Computed values

Compound, Space group, System, Functional, net spin magnetisation per cell [μ_B], Maximum site-projected spin moment [μ_B], Largest single-atom μ_orb (magnitude) [μ_B]
Al2S2Se, I41md, "neutral Al vacancy, 40-atom cell", PBEsol+SOC, 1, 0.276, 0.001